Calculated properties

crystal  space group  case  observed  functional  remark  result
KSc₃VP₄  P4̄3m  biaxial ε∥ = +2.4%, (001) plane  -  LDA  -  average volume per atom 26.2 A^3/atom
In₄Sb₃As  P4̄3m  -  -  r2SCAN+D3(BJ)  -  computed VBM–CBM gap 0.00 eV
BaHg₂As₂  I4/mmm  +2.4% uniaxial deformation along [110]  -  PBEsol  -  average volume per atom 25.7 A^3/atom
TaAg  P4/nmm  -  -  r2SCAN  -  unit-cell parameter a 3.402 Å; length of lattice vector c 6.122 Å; density 13.53 g/cm3; mean NN distance 2.794 Å; smallest first-neighbour distance of tantalum 2.788 Å; longest Ta–neighbour distance in the first coordination sphere 3.402 Å
Pt4GeSi3  R3  on the lattice of Co4GeSi3  -  PBEsol  -  mean NN distance 2.287 Å; mean distance between the platinum site and the 13 closest atoms 2.557 Å
HfZrTi₂O₈  Pmmm  biaxial ε∥ = +2%, (001) plane  -  r2SCAN  doubtful  average electron effective mass 1.08 m₀
FeGa₃  P4₂/mnm  -  -  LDA  -  average electron effective mass 0.93 m₀
ZnO  P4/nmm  -  ZnO (P63mc): formation enthalpy = -348.11 kJ/mol (298 K)  PBE+D3(BJ)  -  enthalpy of formation -1.00 eV/atom
AuCr2CoO4  C2/m  -  -  PBE  -  density 7.555 g/cm3; mean NN distance 1.974 Å; unit-cell parameter a 12.06 Å; lattice constant b 3.010 Å; length of lattice vector c 5.186 Å; lattice parameter β (conventional cell) 98.36 deg
MoSiC₂  P3m1  +1.5% uniaxial deformation along [0001]  -  PBEsol  -  lowest zone-centre optic mode frequency (negative when imaginary) 152.7 cm⁻¹
rock-salt ScSe  Fm-3m  +0.8% uniaxial strain along [111]  -  PBE  without LO-TO splitting  maximum zone-center phonon frequency (no LO-TO splitting) 227 cm⁻¹
chalcopyrite CdSiAs₂  I4̄2d  -  -  PBEsol  -  hole effective mass mh* harmonically averaged over directions 0.103 m₀